Calculated properties

Within harmonic transition-state theory on r2SCAN+rVV10//rev-vdW-DF2, the elementary step SiFI3* → SiI3* + F* on the Si-terminated (011) surface of PtSi (axes b < a < c) (remark: the same calculation in rev-vdW-DF2 missed its lab check on barriers; a pose with a barely broken bond is lower; the path may rise further; only an estimate, as no saddle converged; further bonds break past the saddle) is found to have a log10 of the forward rate constant in s⁻¹ at 200 °C of 11.2, a log10 of the forward rate constant in s⁻¹ at 300 °C of 11.4, a log10 of the forward rate constant in s⁻¹ at 400 °C of 11.6 and a log10 of the site-normalized backward rate constant in s⁻¹ at unit coverages, 300 °C of -3.9. the reaction Ru(C6H6)(chd)* → Ru(chd)* + C6H6* on Ru(0001) precovered with 10.1 H per nm² (1.59 nm² cell, chd: 1,3-cyclohexadiene) was studied in harmonic transition-state theory on optB88-vdW//rev-vdW-DF2 (remark: the same calculation in rev-vdW-DF2 missed its lab check on clean surfaces' barriers; the search may have missed a lower arrangement of the layer; the path may rise further; only an estimate, as no saddle converged; may be too fast, as any rise to the separated fragments isn't counted), where its log10 of the forward rate constant in s⁻¹ at 200 °C equals 4.8, its log10 of the forward rate constant in s⁻¹ at 300 °C equals 6.0 and its log10 of the forward rate constant in s⁻¹ at 400 °C equals 6.9. the reaction BHI* → BI* + H* on Mo(110) was studied in harmonic transition-state theory on optB88-vdW//rev-vdW-DF2 (remark: the same calculation in rev-vdW-DF2 missed its lab check on barriers; the barrier may be far too high, as the path may not begin at the reactant's lowest pose; only an estimate, as no saddle converged), where its log10 of the forward rate constant in s⁻¹ at 200 °C equals 9.2, its log10 of the forward rate constant in s⁻¹ at 300 °C equals 9.8, its log10 of the forward rate constant in s⁻¹ at 400 °C equals 10.3 and its log10 of the site-normalized backward rate constant in s⁻¹ at unit coverages, 300 °C equals 9.2. Within harmonic transition-state theory on RPBE//rev-vdW-DF2, the reaction SiH4* + Br* → SiH3* + HBr* on Si-terminated ZrSi2(021) (axes c < a < b) (remark: a lower path, on which other bonds change too, may exist) is found to have a 200 °C forward rate constant per site at unit coverages, log10(k/s⁻¹) of -4.1, a 300 °C forward rate constant per site at unit coverages, log10(k/s⁻¹) of -1.1, a 400 °C forward rate constant per site at unit coverages, log10(k/s⁻¹) of 1.0 and a log10 of the site-normalized backward rate constant in s⁻¹ at unit coverages, 300 °C of 4.8. Within harmonic transition-state theory on RPBE//rev-vdW-DF2, CH3O* dissociation to HCHO* + H* on the NiSi(111) surface exposing both Ni and Si is found to have a log10 of the forward rate constant in s⁻¹ at 200 °C of -4.3, a log10 of the forward rate constant in s⁻¹ at 300 °C of -1.4, a log10 of the forward rate constant in s⁻¹ at 400 °C of 0.6 and a log10 of the site-normalized backward rate constant in s⁻¹ at unit coverages, 300 °C of -1.1. the reaction Ta(CH3)Cl2* → Ta(CH3)Cl* + Cl* on Si-terminated TaSi2(10-12) was studied in harmonic transition-state theory on RPBE//rev-vdW-DF2 (remark: the surface itself rearranges), where its log10 of the forward rate constant in s⁻¹ at 200 °C equals 8.7, its log10 of the forward rate constant in s⁻¹ at 300 °C equals 9.5 and its log10 of the forward rate constant in s⁻¹ at 400 °C equals 10.0. Al(CH3O)Cl* → AlCl* + CH3O* on Al-terminated Al3Ta(110) was studied in harmonic transition-state theory on RPBE//rev-vdW-DF2 (remark: the saddle has no imaginary mode on a rigid slab), where its log10 of the forward rate constant in s⁻¹ at 200 °C equals 4.5, its log10 of the forward rate constant in s⁻¹ at 300 °C equals 5.9, its log10 of the forward rate constant in s⁻¹ at 400 °C equals 6.9 and its log10 of the site-normalized backward rate constant in s⁻¹ at unit coverages, 300 °C equals 12.1. Within harmonic transition-state theory on r2SCAN+rVV10//rev-vdW-DF2, formation of cyclo[CH2CH2CH2CHCH]* and H* from cyclo[CH2CH2CH2CH2CH]* on the CoAl(110) facet with Al/Co termination (remark: the same calculation in rev-vdW-DF2 missed its lab check on barriers; the slab's lower magnetic state isn't used) is found to have a log10 of the forward rate constant in s⁻¹ at 200 °C of 13.0, a log10 of the forward rate constant in s⁻¹ at 300 °C of 13.1, a log10 of the forward rate constant in s⁻¹ at 400 °C of 13.1 and a log10 of the site-normalized backward rate constant in s⁻¹ at unit coverages, 300 °C of 3.9. the reaction CH3CH* → CH2CH* + H* on Si-terminated NiSi2(111) was studied in harmonic transition-state theory on optB88-vdW//rev-vdW-DF2 (remark: the same calculation in rev-vdW-DF2 missed its lab check on barriers), where its log10 of the forward rate constant in s⁻¹ at 200 °C equals 8.1, its log10 of the forward rate constant in s⁻¹ at 300 °C equals 9.0, its log10 of the forward rate constant in s⁻¹ at 400 °C equals 9.6 and its log10 of the site-normalized backward rate constant in s⁻¹ at unit coverages, 300 °C equals 6.4. Within harmonic transition-state theory on r2SCAN+rVV10//rev-vdW-DF2, TiCl3* dissociation to TiCl2* + Cl* on the TiN(100) surface exposing both N and Ti (remark: the same calculation in rev-vdW-DF2 missed its lab check on barriers) is found to have a log10 of the forward rate constant in s⁻¹ at 200 °C of 2.2, a log10 of the forward rate constant in s⁻¹ at 300 °C of 4.0, a log10 of the forward rate constant in s⁻¹ at 400 °C of 5.3 and a log10 of the site-normalized backward rate constant in s⁻¹ at unit coverages, 300 °C of 8.5. the reaction Al(dmap)(CH3)2* → Al(dmap)(CH3)* + CH3* on Al/Ni-terminated NiAl(110) (dmap: 1-dimethylamino-2-propoxide) was studied in harmonic transition-state theory on rev-vdW-DF2 (remark: this method missed its lab check on barriers), where its log10 of the forward rate constant in s⁻¹ at 200 °C equals 7.3, its log10 of the forward rate constant in s⁻¹ at 300 °C equals 8.1, its log10 of the forward rate constant in s⁻¹ at 400 °C equals 8.6, its log10 of the site-normalized backward rate constant in s⁻¹ at unit coverages, 300 °C equals 7.7 and its log10 γ at 300 °C, γ = reaction probability per gas-surface collision equals 0.0. Within harmonic transition-state theory on optB88-vdW//rev-vdW-DF2, *RhCl(CO) → *Rh(CO) + *Cl over Rh(111) (remark: the same calculation in rev-vdW-DF2 missed its lab check on barriers) is found to have a log10 of the forward rate constant in s⁻¹ at 200 °C of 7.9, a log10 of the forward rate constant in s⁻¹ at 300 °C of 8.8, a log10 of the forward rate constant in s⁻¹ at 400 °C of 9.4 and a log10 of the site-normalized backward rate constant in s⁻¹ at unit coverages, 300 °C of 11.8. the P2(a) → 2 P(a) step on a CoSi2(111) slab with Si termination was studied in harmonic transition-state theory on RPBE//rev-vdW-DF2 (remark: the saddle has no imaginary mode on a rigid slab), where its log10 of the forward rate constant in s⁻¹ at 200 °C equals 8.6, its log10 of the forward rate constant in s⁻¹ at 300 °C equals 9.3, its log10 of the forward rate constant in s⁻¹ at 400 °C equals 9.8 and its log10 of the site-normalized backward rate constant in s⁻¹ at unit coverages, 300 °C equals 11.6. the elementary step Mo((CH3)3CN)(NH2)* → Mo(NH2)* + (CH3)3CN* over β-Mo2N(001) with mixed Mo/N termination was studied in harmonic transition-state theory on rev-vdW-DF2 (remark: this method missed its lab check on barriers; the program warned about an electronic state), where its log10 of the forward rate constant in s⁻¹ at 200 °C equals -4.4, its log10 of the forward rate constant in s⁻¹ at 300 °C equals -1.5 and its log10 of the forward rate constant in s⁻¹ at 400 °C equals 0.6. Within harmonic transition-state theory on r2SCAN+rVV10//rev-vdW-DF2, the reaction Ru(CO)* → Ru* + CO* on Ru/Si-terminated CsCl-type RuSi(110) (remark: the same calculation in rev-vdW-DF2 missed its lab check on barriers) is found to have a log10 of the forward rate constant in s⁻¹ at 200 °C of 6.9, a log10 of the forward rate constant in s⁻¹ at 300 °C of 7.8, a log10 of the forward rate constant in s⁻¹ at 400 °C of 8.5 and a log10 of the site-normalized backward rate constant in s⁻¹ at unit coverages, 300 °C of 9.0. SiI4_ads → SiI3_ads + I_ads on silicon-terminated tetragonal MoSi2(112) was studied in harmonic transition-state theory on rev-vdW-DF2 (remark: this method missed its lab check on barriers; an adsorbate has partly split; the saddle is mainly another motion than the bond's breaking), where its log10 of the forward rate constant in s⁻¹ at 200 °C equals 5.2, its log10 of the forward rate constant in s⁻¹ at 300 °C equals 6.4 and its log10 of the forward rate constant in s⁻¹ at 400 °C equals 7.3. the reaction TiI2* + H* → TiI* + HI* on Al-terminated γ-TiAl(110) was studied in harmonic transition-state theory on optB88-vdW//rev-vdW-DF2 (remark: the same calculation in rev-vdW-DF2 missed its lab check on barriers; only an estimate, as no saddle converged), where its 200 °C forward rate constant per site at unit coverages, log10(k/s⁻¹) equals -11.0, its 300 °C forward rate constant per site at unit coverages, log10(k/s⁻¹) equals -6.5, its 400 °C forward rate constant per site at unit coverages, log10(k/s⁻¹) equals -3.4 and its log10 of the site-normalized backward rate constant in s⁻¹ at unit coverages, 300 °C equals 13.1. Within harmonic transition-state theory on rev-vdW-DF2, the reaction ring-C6* → chain-C6* on Al-terminated θ-CuAl2(001) (chain-C6: a chain of bare carbon atoms, ring-C6: a ring of bare carbon atoms) (remark: this method missed its lab check on barriers; the surface itself rearranges) is found to have a log10 of the forward rate constant in s⁻¹ at 200 °C of 1.0, a log10 of the forward rate constant in s⁻¹ at 300 °C of 3.2 and a log10 of the forward rate constant in s⁻¹ at 400 °C of 4.8. the reaction Ir(EtCp)(cod)* + O* → Ir(cyclo[C(CHCH3)CHCHCHCH])(cod)* + OH* on Ir(111) (cod: 1,5-cyclooctadiene) was studied in harmonic transition-state theory on r2SCAN+rVV10//rev-vdW-DF2 (remark: the same calculation in rev-vdW-DF2 missed its lab check on barriers), where its 200 °C forward rate constant per site at unit coverages, log10(k/s⁻¹) equals 0.5, its 300 °C forward rate constant per site at unit coverages, log10(k/s⁻¹) equals 2.8, its 400 °C forward rate constant per site at unit coverages, log10(k/s⁻¹) equals 4.5 and its log10 of the site-normalized backward rate constant in s⁻¹ at unit coverages, 300 °C equals -22.7. Within harmonic transition-state theory on RPBE//rev-vdW-DF2, the reaction Ti(N(CH3)2)3(Cp)* → Ti(N(CH3)2)2(Cp)* + N(CH3)2* on Al-terminated Al3Ti(110) (remark: the reactant is unbound in this method, so this means little) is found to have a log10 of the forward rate constant in s⁻¹ at 200 °C of 2.1, a log10 of the forward rate constant in s⁻¹ at 300 °C of 3.7 and a log10 of the forward rate constant in s⁻¹ at 400 °C of 4.9. *SiH4 → *SiH3 + *H over W(110) was studied in harmonic transition-state theory on r2SCAN+rVV10//rev-vdW-DF2 (remark: the same calculation in rev-vdW-DF2 missed its lab check on barriers; it probably has a faster way to split), where its log10 of the forward rate constant in s⁻¹ at 200 °C equals 12.8, its log10 of the forward rate constant in s⁻¹ at 300 °C equals 12.9, its log10 of the forward rate constant in s⁻¹ at 400 °C equals 12.9, its log10 of the site-normalized backward rate constant in s⁻¹ at unit coverages, 300 °C equals 9.3 and its log10 γ at 300 °C, γ = reaction probability per gas-surface collision equals 0.0. Within harmonic transition-state theory on rev-vdW-DF2, *CH3CH → *CH3C + *H over Ni(111) (remark: this method missed its lab check on barriers) is found to have a log10 of the forward rate constant in s⁻¹ at 200 °C of 12.3, a log10 of the forward rate constant in s⁻¹ at 300 °C of 12.5, a log10 of the forward rate constant in s⁻¹ at 400 °C of 12.6 and a log10 of the site-normalized backward rate constant in s⁻¹ at unit coverages, 300 °C of 6.2. Within harmonic transition-state theory on RPBE//rev-vdW-DF2, Co–CH3CH(CH2)NC(CH3)NCH(CH3)CH3 bond cleavage in adsorbed Co(CH3CH(CH2)NC(CH3)NCH(CH3)CH3) on Co(0001), with both fragments staying adsorbed is found to have a log10 of the forward rate constant in s⁻¹ at 200 °C of -2.9, a log10 of the forward rate constant in s⁻¹ at 300 °C of -0.3, a log10 of the forward rate constant in s⁻¹ at 400 °C of 1.6 and a log10 of the site-normalized backward rate constant in s⁻¹ at unit coverages, 300 °C of 2.9. the surface reaction C2H4* → CH2CH* + H* on the Ni-terminated δ-Ni2Si(100) surface (axes b < a < c) was studied in harmonic transition-state theory on optB88-vdW//rev-vdW-DF2 (remark: the same calculation in rev-vdW-DF2 missed its lab check on barriers), where its log10 of the forward rate constant in s⁻¹ at 200 °C equals 2.9, its log10 of the forward rate constant in s⁻¹ at 300 °C equals 4.6, its log10 of the forward rate constant in s⁻¹ at 400 °C equals 5.7, its log10 of the site-normalized backward rate constant in s⁻¹ at unit coverages, 300 °C equals 9.2 and its log10 γ at 300 °C, γ = reaction probability per gas-surface collision equals -0.5.